With PET-OMat-S (machine-learned potential), we obtain for Ti₃NbSi₈ (space group Cm) a lowest optical phonon at the zone centre (negative if imaginary) of 156.3 cm⁻¹.
Calculations on Sr₃Ti₂ZrO₉ (space group P4/mmm) with MACE-MPA-0 (machine-learned potential) yield a lowest optical phonon at the zone centre (negative if imaginary) of -212.5 cm⁻¹.
With GGA-PBEsol, we obtain for LaAlS₃ (space group I4̄m2) a lowest optical phonon at the zone centre (negative if imaginary) of 26.91 cm⁻¹.
Calculations on Pb6SSe5 (space group Cm) with PET-OMAD-S (machine-learned potential) yield a lowest optical phonon at the zone centre (negative if imaginary) of 16.36 cm⁻¹.
Calculations on a 2D slab of SnS with GGA-PBEsol yield a lowest optical phonon at the zone centre (negative if imaginary) of 45.14 cm⁻¹.
Calculations on Na₃BiO₄ (space group Cmmm) ((001) biaxial strain, ε = -2.4%) with PET-OMat-S (machine-learned potential) yield a lowest optical phonon at the zone centre (negative if imaginary) of 85.18 cm⁻¹.
Calculations on YPt2InP (space group P4/nmm) with PET-MAD-S 1.6 (machine-learned potential) yield a lowest optical phonon at the zone centre (negative if imaginary) of -37.20 cm⁻¹.
With PET-OMat-S+D3(BJ) (machine-learned potential), we obtain for SiSSe (space group P3m1) (constrained to the GeSSe lattice) a lowest optical phonon at the zone centre (negative if imaginary) of 166.4 cm⁻¹.
Calculations on SiGe (space group Ama2) (-1.6% uniaxial strain along [100]) with LDA yield a lowest optical phonon at the zone centre (negative if imaginary) of 70.83 cm⁻¹.
With GGA-PBEsol, we obtain for Cu₄ICl₃ (space group P4̄3m) a lowest optical phonon at the zone centre (negative if imaginary) of 36.11 cm⁻¹.
Calculations on Li₆LaYAs₄ (space group P2/m) with SevenNet-0+D3(BJ) (machine-learned potential) yield a lowest optical phonon at the zone centre (negative if imaginary) of 77.35 cm⁻¹.
With GGA-PBEsol, we obtain for Al₄PAsSb₂ (space group Cm) a lowest optical phonon at the zone centre (negative if imaginary) of 52.31 cm⁻¹.
Calculations on chalcopyrite ZnSiSb₂ with PET-OMAD-S (machine-learned potential) yield a lowest optical phonon at the zone centre (negative if imaginary) of 60.18 cm⁻¹.
With GGA-PBE, we obtain for a sheet of BN (+2.4% biaxial strain in its plane) a lowest optical phonon at the zone centre (negative if imaginary) of 806.6 cm⁻¹.
Calculations on BiNbBr₈ (space group C2/m) with PET-OMat-S+D3(BJ) (machine-learned potential) yield a lowest optical phonon at the zone centre (negative if imaginary) of 28.86 cm⁻¹.
Calculations on Co₂NiCu₂ (space group R3m) with EAM (force field) yield a lowest optical phonon at the zone centre (negative if imaginary) of 72.46 cm⁻¹.
With r²SCAN, we obtain for alpha-rhombohedral B a lowest optical phonon at the zone centre (negative if imaginary) of 487.1 cm⁻¹.
With SevenNet-0 (machine-learned potential), we obtain for Pb₂OTe (space group R3̄m) a lowest optical phonon at the zone centre (negative if imaginary) of -79.37 cm⁻¹.
With PET-OMAD-S (machine-learned potential), we obtain for HfScTi2Si4 (space group Pm) a lowest optical phonon at the zone centre (negative if imaginary) of 140.0 cm⁻¹.
Calculations on rhombohedral Bi2Se3 (space group R-3m) (at 3 GPa) with GFN1-xTB (tight binding) yield a lowest optical phonon at the zone centre (negative if imaginary) of 49.22 cm⁻¹.
With GGA-PBEsol, we obtain for Ca₄GeBr₄ (space group P4̄3m) a lowest optical phonon at the zone centre (negative if imaginary) of 45.62 cm⁻¹.
With revPBE, we obtain for BaRu₂Bi₂ (space group I4/mmm) a lowest optical phonon at the zone centre (negative if imaginary) of 52.23 cm⁻¹.
Calculations on RuCu₂Co₃ (space group P3m1) with MACE-MPA-0 (machine-learned potential) yield a lowest optical phonon at the zone centre (negative if imaginary) of 63.30 cm⁻¹.
With LDA, we obtain for MgZnSe2 (space group R3m) (+1.5% biaxial strain in the (0001) plane) a lowest optical phonon at the zone centre (negative if imaginary) of 53.22 cm⁻¹.